Calculated properties

## RuAl (ruthenium aluminide) in Pm-3m, cubic, randomly distributed substitutional S on Al sites, concentration 24% on the aluminum sublattice, 11.8 per 100 sites overall
DFT (PBEsol) results
typical distance from S to the nearest S: 3.21 Å
typical distance from S to the nearest Al: 2.84 Å
typical distance from S to the nearest Ru: 2.32 Å
typical distance from Al to the nearest Al: 2.87 Å
typical distance from Al to the nearest Ru: 2.51 Å
typical distance from Ru to the nearest Ru: 2.86 Å